{"compound": "O⁻ formation from gaseous WO(NH2) by electron-induced ion-pair dissociation, leaving W(NH2)⁺", "method": "CCSD(T)//ωB97X-D3(BJ)", "remark": "not checked against measurements", "thermochemical reaction threshold ΔE(0 K) [eV]": 12.87}
{"compound": "gas-phase dissociative electron attachment e⁻ + Zr(CH2Ph)Cl3 → Zr(CH2Ph)Cl2⁻ (rearranged) + Cl", "method": "r2SCAN-D4//ωB97X-D3(BJ)", "remark": "not checked against measurements", "thermochemical reaction threshold ΔE(0 K) [eV]": 3.05}
{"compound": "gas-phase dissociative ionization e⁻ + Ti(OEt)2 → Ti(OEt) + OEt⁺ (rearranged) + 2 e⁻", "method": "ωB97M-V//ωB97X-D3(BJ)", "remark": "not checked against measurements; a ground state's spin is unsure", "thermochemical reaction threshold ΔE(0 K) [eV]": 11.13}
{"compound": "the gas-phase ion-pair formation e⁻ + SO2F2 → SOF2⁺ + O⁻ + e⁻", "method": "ωB97M-V//ωB97X-D3(BJ)", "remark": "not checked against measurements", "thermochemical reaction threshold ΔE(0 K) [eV]": 14.79}
{"compound": "gas-phase ion-pair formation e⁻ + IrCp(CO)(PH3) → IrCp(PH3)⁻ + CO⁺ + e⁻", "method": "r2SCAN-D4//ωB97X-D3(BJ)", "remark": "not checked against measurements", "thermochemical reaction threshold ΔE(0 K) [eV]": 16.15}
{"compound": "gas-phase ion-pair formation e⁻ + WO2(OH)(OtBu) → WO2(OH)⁻ + OtBu⁺ (rearranged) + e⁻", "method": "r2SCAN-D4//ωB97X-D3(BJ)", "remark": "not checked against measurements", "thermochemical reaction threshold ΔE(0 K) [eV]": 8.78}
{"compound": "the gas-phase dissociative ionization e⁻ + In(vinyl)3 → In(vinyl)2⁺ + C2H3 + 2 e⁻", "method": "r2SCAN-D4//ωB97X-D3(BJ)", "remark": "not checked against measurements", "thermochemical reaction threshold ΔE(0 K) [eV]": 8.78}
{"compound": "gas-phase dissociative ionization e⁻ + Fe(CO)3(SMe2) → Fe(CO)2(SMe2)⁺ + CO + 2 e⁻", "method": "B2GP-PLYP-D3(BJ)//ωB97X-D3(BJ)", "remark": "not checked against measurements; a ground state's spin is unsure; spin-contaminated", "thermochemical reaction threshold ΔE(0 K) [eV]": 7.53}
{"compound": "reaction LaCl3(OH2)(g) + e⁻ → LaCl3⁻(g) + H2O(g)", "method": "B2GP-PLYP-D3(BJ)//ωB97X-D3(BJ)", "remark": "not checked against measurements", "thermochemical reaction threshold ΔE(0 K) [eV]": -0.43}
{"compound": "gas-phase ion-pair formation e⁻ + SiMe3(NC4H8) → SiMe2(NC4H8)⁺ + CH3⁻ + e⁻", "system": "ligand: pyrrolidino", "method": "PBE0-D3(BJ)//ωB97X-D3(BJ)", "remark": "not checked against measurements", "thermochemical reaction threshold ΔE(0 K) [eV]": 9.12}
{"compound": "the gas-phase dissociative electron attachment e⁻ + WCpH2 → WCpH + H⁻", "method": "B2GP-PLYP-D3(BJ)//ωB97X-D3(BJ)", "remark": "not checked against measurements; a ground state's spin is unsure", "thermochemical reaction threshold ΔE(0 K) [eV]": 2.34}
{"compound": "gas-phase dissociative electron attachment e⁻ + WOCl4(SMe2) → WOCl4⁻ + Me2S", "method": "r2SCAN-D4//ωB97X-D3(BJ)", "remark": "not checked against measurements", "thermochemical reaction threshold ΔE(0 K) [eV]": -2.68}
{"compound": "electron-impact dissociative attachment of Mo(O)H gas forming MoH and O⁻", "method": "ωB97M-V//ωB97X-D3(BJ)", "remark": "not checked against measurements", "thermochemical reaction threshold ΔE(0 K) [eV]": 4.33}
{"compound": "gas-phase ionizing electron–SiF3(NiPr2) collision yielding SiF3 + NiPr2⁺ + 2e (fragment ion rearranged)", "method": "PBE0-D3(BJ)//ωB97X-D3(BJ)", "remark": "not checked against measurements", "thermochemical reaction threshold ΔE(0 K) [eV]": 9.46}
{"compound": "gas-phase dissociative ionization e⁻ + GaMe2(AsH3) → GaMe2 + AsH3⁺ + 2 e⁻", "method": "CCSD(T)//ωB97X-D3(BJ)", "remark": "not checked against measurements", "thermochemical reaction threshold ΔE(0 K) [eV]": 9.90}
{"compound": "Cl⁻ formation from gaseous GeCl2Br by electron-induced ion-pair dissociation, leaving GeClBr⁺", "method": "B2GP-PLYP-D3(BJ)//ωB97X-D3(BJ)", "remark": "not checked against measurements", "thermochemical reaction threshold ΔE(0 K) [eV]": 8.27}
{"compound": "the gas-phase dissociative electron attachment e⁻ + GaMe3(CO) → GaMe3⁻ + CO", "method": "PBE0-D3(BJ)//ωB97X-D3(BJ)", "remark": "not checked against measurements", "thermochemical reaction threshold ΔE(0 K) [eV]": 0.31}
{"compound": "gas-phase EI fragmentation pathway ReOF2 + e⁻ → ReF2 + O⁺ + 2e⁻", "method": "ωB97M-V//ωB97X-D3(BJ)", "remark": "not checked against measurements; unsure, as CCSD(T) disagrees", "thermochemical reaction threshold ΔE(0 K) [eV]": 20.56}
{"compound": "the gas-phase dissociative ionization e⁻ + Zn(OMe)2 → Zn(OMe)⁺ + OCH3 + 2 e⁻", "method": "CCSD(T)//ωB97X-D3(BJ)", "remark": "not checked against measurements", "thermochemical reaction threshold ΔE(0 K) [eV]": 12.05}
{"compound": "gas-phase dissociative ionization e⁻ + BHMe2 → BMe2⁺ + H + 2 e⁻", "method": "PBE0-D3(BJ)//ωB97X-D3(BJ)", "remark": "not checked against measurements", "thermochemical reaction threshold ΔE(0 K) [eV]": 10.30}
{"compound": "gas-phase ion-pair formation e⁻ + YCl3(NHMe2) → YCl2(NHMe2)⁺ + Cl⁻ + e⁻", "method": "B2GP-PLYP-D3(BJ)//ωB97X-D3(BJ)", "remark": "not checked against measurements", "thermochemical reaction threshold ΔE(0 K) [eV]": 7.65}
{"compound": "gas-phase dissociative electron attachment e⁻ + BMe2(AsH3) → BMe(AsH3)⁻ + CH3", "method": "CCSD(T)//ωB97X-D3(BJ)", "remark": "not checked against measurements; the neutral has a lower form", "thermochemical reaction threshold ΔE(0 K) [eV]": 3.37}
{"compound": "gas-phase dissociative ionization e⁻ + HfCp(OH)2 → HfCp(OH) + OH⁺ + 2 e⁻", "method": "B2GP-PLYP-D3(BJ)//ωB97X-D3(BJ)", "remark": "not checked against measurements", "thermochemical reaction threshold ΔE(0 K) [eV]": 18.51}
{"compound": "the gas-phase dissociative electron attachment e⁻ + SeEtCl → SeCl + C2H5⁻", "method": "CCSD(T)//ωB97X-D3(BJ)", "remark": "not checked against measurements", "thermochemical reaction threshold ΔE(0 K) [eV]": 2.84}